{"formula": "adsorbed RhCl3 on RhAl(110) (mixed Al/Rh termination, H precoverage 11.9 nm⁻²)", "case": "A = 1.01 nm²", "xc": "rev-vdW-DF2", "remark": "it may split as it lands", "minimum adsorbate–surface Rh–Al distance [Å]": 2.48, "nearest-neighbour distance from adsorbate Rh to surface Rh [Å]": 2.77, "minimum adsorbate–surface Cl–Al distance [Å]": 2.36, "max. Rh-Cl bond length (adsorbate) [Å]": 2.60}